β-LiPb by vdW-DF => mean density of states in a window of roughly ±0.4 eV centred on E_F 0.376 states/eV per atom